Calculated properties

[HSE06] MoCr4 (I4/m), (101) surface, 10.6 Å film: DOS within ~0.2 eV of E_F = 0.601 states/eV per atom
[HSE12s] hexagonal CaC12 (P6/mmm, hexagonal), sheet, 3 layers thick: DOS within ~0.2 eV of E_F = 0.165 states/eV per atom